Simulation summary

HSE06 + SOC gives Sr3Bi2 in R-3 a Seebeck coefficient Sa of the undoped material at 300 K of 1 μV K⁻¹, a Seebeck coefficient Sa of the undoped material at 600 K of -50 μV K⁻¹, a Seebeck coefficient Sa of the undoped material at 900 K of -29 μV K⁻¹, a Sc (undoped, 300 K) of 198 μV K⁻¹, a Sc (undoped, 600 K) of 175 μV K⁻¹ and a Sc (undoped, 900 K) of 181 μV K⁻¹.
r2SCAN predicts that K2BiF5 in Pnma has a √⟨u_a²⟩ of F at 298 K of 0.155 Å, an RMS atomic displacement (F, b axis, 298 K) of 0.142 Å and a √⟨u_c²⟩ of F at 298 K of 0.161 Å.
r²SCAN+U predicts that Na2NiO2 in Cmc21 (for T = 300 K) has a phonon thermal conductivity along the a axis of 22 W/mK, a b-axis lattice thermal conductivity of 4.4 W/mK and a κL,c of 3.5 W/mK.
r²SCAN+U predicts that Zn2CoTeO6 in C2/c (remark: without LO-TO splitting) has a top zone-centre optical mode of 726 cm⁻¹.